Computed values

When the Va$_{Co}$ (q = 0) defect in rhombohedral La$_{2}$CoMnO$_{6}$ [#148] (μ_Co at the Co-rich limit) is calculated with r²SCAN+U, the E$_{form}$ is 3.3 eV.